{"compound": "PbFrCO₃F", "space_group": "P6̄m2", "system": "(112̄0) slab, 5.4 Å thick", "method": "HSE06 hybrid DFT", "mean NN distance [Å]": 1.853, "extent of the slab's atomic coordinates along the surface normal [Å]": 4.581, "minimum interatomic distance [Å]": 1.256}
{"compound": "Ag₂Pd₂Sr₇", "space_group": "Imm2", "system": "neutral antisite silver on the strontium sublattice (Ag_Sr) (next to 3 Ag), supercell size: 33 atoms", "method": "DFT (PBEsol)", "DOS within ~0.4 eV of EF [states/eV per atom]": 0.565}
{"compound": "KCO₂H", "space_group": "Cmcm", "system": "(100) slab, 11.7 Å thick", "method": "r2SCAN meta-GGA", "surface energy σ [J/m^2]": 0.32}
{"compound": "Zn₄Cu₂La", "space_group": "I4/mmm", "method": "DFT (PBEsol)", "cell volume per atom [Å³ per atom]": 15.7}
{"compound": "Y₄As₃Te", "space_group": "P6₃/mmc", "system": "iodine dopant on a tellurium site (I_Te), 1 in every 6 substituted", "method": "BEEF-vdW", "remark": "doubtful: it includes the strain energy of another functional's geometry", "energy of substitution [eV]": 0.83}
{"compound": "GaSF", "system": "cadmium dopant on a gallium site (Cd_Ga) in a sheet, 1 in every 12 substituted", "method": "r2SCAN meta-GGA", "a-axis length [Å]": 3.623, "unit cell dimension b [Å]": 5.117, "geometric thickness (center to center of the outermost atoms) [Å]": 4.440, "mean dopant–nearest-neighbour distance [Å]": 2.009, "relative change in area per atom [%]": 0.826}
{"compound": "Sn₂Ge₃Te₅", "space_group": "Cm", "system": "neutral tellurium self-interstitial (Teᵢ), 40-atom supercell, elemental reference states", "method": "optB88-vdW", "remark": "doubtful: it includes the strain energy of another functional's geometry", "E_form [eV]": 3.20}
{"compound": "HfRuNiSi2", "space_group": "I-4m2", "system": "neutral Ru-on-Hf antisite, 25-atom cell", "method": "DFT-LDA", "DOS within ~0.4 eV of EF [states/eV per atom]": 0.520}
{"compound": "Cu2MoCl6", "space_group": "R-3", "system": "sheet, 1 layer", "method": "rev-vdW-DF2", "energy of cleavage [J/m^2]": 0.27}
{"compound": "PdScY", "space_group": "P31m", "system": "tantalum dopant on a scandium site (Ta_Sc), 1 in every 9 substituted", "method": "HISS", "DOS within ~0.4 eV of EF [states/eV per atom]": 0.723}
{"compound": "Mo₅Si₃", "space_group": "C2/c", "system": "gold dopant on a molybdenum site (Au_Mo) (6-fold site), 1 in every 20 substituted", "method": "MS-PBEl", "remark": "doubtful: it includes the strain energy of another functional's geometry", "energy of substitution [eV]": 2.00}
{"compound": "W₄TaZr", "space_group": "P6₃mc", "method": "PET-OMat-S (machine-learned potential)", "polycrystalline shear modulus in the Voigt-Reuss-Hill approximation [GPa]": 69.11, "polycrystalline Young's modulus (Hill) [GPa]": 187.4, "highest zone-center phonon frequency of the computed cell [cm⁻¹]": 268.6, "excess enthalpy over a mechanical mixture of P63/mmc TaW₂ and P63/mmc ZrW₂ [meV/atom]": -2.165, "ν_VRH": 0.356, "polycrystalline longitudinal sound velocity [km s⁻¹]": 4.483}